Q: What does DFT-r2SCAN give for orthorhombic potassium niobium oxide ((100) biaxial strain, ε∥ = -2.25%, ε⊥ = 0)?
A: The calculated band-gap energy is 2.14 eV.

Task: estimate the PBE+D3(BJ) result for orthorhombic NbW2MoSe8 in Pmm2 (uniaxial strain ∥ [001]: -1.2%).
Answer: calculated band-gap energy 0.00 eV

Q: What does PW91 give for CuGaS2 in R3m?
A: The calculated band-gap energy is 0.16 eV.
Measurements on CuGaS2 (chalcopyrite, I-42d) find a band gap of 2.5 eV (298 K, direct).

Q: What does PBE+D3(BJ) give for B2 MgLa in Pm-3m (-3% isotropic strain within the (001) plane)?
A: The calculated band-gap energy is 0.00 eV.
Experiment gives unstrained MgLa (Pm-3m) a band gap of 0 eV (a metal, no gap).